Computed values

According to DFT (r2SCAN), Hf$_{2}$CoCuSn$_{2}$ in P3m1, trigonal has an interband ε2 (0.5 eV) of 1.4, an interband ε2 (0.75 eV) of 7.4, an interband ε2 (1 eV) of 31, an interband ε2 (1.25 eV) of 31, an interband ε2 (1.5 eV) of 22 and an interband ε2 (2 eV) of 19.
According to DFT (r2SCAN), Au$_{5}$InGa in P4/mmm, tetragonal has an interband ε2 (3 eV) of 6.3 and an interband ε2 (5 eV) of 4.8.